Calculated properties

threefold-coordinated N adjacent to Nb in 5 nm HfO2 on 4.4 nm SiO2; VASP (PBEsol, Makov-Payne); MW: 1.96 V; common logarithm of the retention lifetime in seconds: 8.95; base-10 logarithm of the erase time t_erase in s: -5.32